First-principles data

At the DFT-LDA level, Si-doped rocksalt Al0.67Sc0.33N with Si on 18.8% of cation sites and charge-compensating cation vacancies on 6.25% (unstressed, disorder represented by a single Al20Sc16Si9N48 quasirandom cell) (remark: not checked against measurements) shows a unit-cell dimension a of 4.154 angstrom.
At the RPBE on r2SCAN+rVV10 geometries level, one Ta atom on defect-free freestanding single-layer 1H-WS2 (remark: the same calculation in r2SCAN+rVV10 missed its lab check; a lower state that displaces an atom of the sheet isn't counted) shows an E_sheet + E_free atom − E_sheet+atom at the most stable site of 2.11 eV.
At the r2SCAN+rVV10 level, polar orthorhombic (Pca21) HfO2 with Y on 12.5% of the cation sites and compensating vacancies on 3.12% of the O sites (unstressed, disorder represented by a single Hf28Y4O62 quasirandom cell) shows a unit-cell dimension a of 5.244 angstrom, a lattice parameter b of 5.057 angstrom and a c-axis lattice parameter of 5.108 angstrom.
At the rev-vdW-DF2 level, NH2NH adsorbed on Ru(0001) already carrying 6.9 Cl adatoms per square nanometre (1.02 nm² surface supercell) shows a nearest surface Ru distance from adsorbate N of 2.08 angstrom, a longest N–H bond in the adsorbed species of 1.04 angstrom and a N-N bond length of the adsorbed species of 1.44 angstrom.
At the DFT-LDA level, o-HfO2 (Pca2₁, polar) ((101) thin film under -1% epitaxial strain, equal biaxial, single-domain, Cartesian 1 along the longest lattice vector, 3 along +P with fluorite as the zero of polarization) (remark: not checked against measurements) shows a stress-form piezoelectric constant (e33) of -1.59 C/m², a stress-form piezoelectric constant (e31) of -1.19 C/m², a stress-form piezoelectric constant (e32) of -1.48 C/m², a stress-form piezoelectric constant (e15) of -0.15 C/m² and a stress-form piezoelectric constant (e24) of 0.70 C/m².
At the r2SCAN-D4//ωB97X-D3(BJ) level, the gas-phase ion-pair formation e⁻ + Cu(OH)(Me-amd) → Cu(Me-amd)⁺ + OH⁻ + e⁻ (Me-amd: N,N'-dimethylacetamidinato) (remark: not checked against measurements) shows a thermodynamic threshold energy at 0 K of 8.63 eV.
At the DFT-LDA level, layer-ordered wurtzite AlN with In on 16.7% of cation sites, all in every second (0001) cation layer (stress: 0, cell: Al40In8N48, polarization switching: homogeneous, path: via layered hexagonal) (remark: the same calculation in r2SCAN+rVV10 missed its lab check; real films switch at far lower fields) shows an intrinsic coercive field from max. dE/dP along the path, forward switching of 35.0 MV/cm and an Ec,int from the path's maximum slope, backward direction of 35.0 MV/cm.
According to r2SCAN-D4/SMD//B3LYP-D4, the aqueous cleavage of the Si-O bond of Si(CH2SiH3)(OH)2-OSiH3 (a cluster model of a low-k film or a silane's monolayer) by HF2⁻ (3 further explicit waters, etchant at 1 mol/L, associative path) (remark: this method missed its lab check) has a G_rel of the product complex (25 °C, reference: infinitely separated reactants) of 4.3 kJ/mol.